Calculated properties

Calculations on Ba2LaTaO6 (space group C2/m, No. 12) with r²SCAN yield a cell length a of 10.53 Å, a cell parameter along the b axis of 6.094 Å, a lattice constant c of 6.169 Å, a mass per unit volume of 7.083 g/cc, an avg. NN distance r_NN of 2.180 Å and a β angle of the conventional unit cell of 125.1 degrees.
With r²SCAN, we obtain for NaAsH2 (space group Cm, No. 8) a volume of 17 Å3/atom.
Calculations on BaSr5Ga6 (space group Cm) with GGA-PBEsol yield a bulk elastic modulus of 25 GPa.
With PBEsol+D3, we obtain for MgGa2S4 (space group P-42m, No. 111) a formation energy from the elements of -1.0 eV atom⁻¹.